First-principles data

[r2SCAN+D4] monoclinic NaAgO2 (space group C2/c, no. 15) (remark: doubtful): conduction-band effective mass = 1.40 m_e
[r2SCAN meta-GGA] trigonal Pb2SnS2Se (space group P3m1, no. 156) (remark: doubtful): conduction-band effective mass = 0.13 m_e
[mBEEF] rhombohedral rubidium azide (space group R-3m, no. 166): conduction-band effective mass = 0.90 m_e
[rMS-RPBEl] monoclinic Mg2ZnCd3Se3Te3 (space group Cm, no. 8): conduction-band effective mass = 0.13 m_e
[PBEsol+D3(BJ)] KAuCl2 (space group R-3m) (remark: doubtful: it relaxed to a cell whose proportions differ from the given one's by over 8%): conduction-band effective mass = 0.64 m_e
[r2SCAN meta-GGA] AgICl6 (space group Fm-3m) (remark: doubtful: the gap is so narrow that the bands may be inverted): conduction-band effective mass = 0.32 m_e
[MS-PBEl] Sn3S4Se2 (space group P3m1): conduction-band effective mass = 0.42 m_e
[BLYP] orthorhombic Al5PAs3Sb (space group Imm2, no. 44): conduction-band effective mass = 0.12 m_e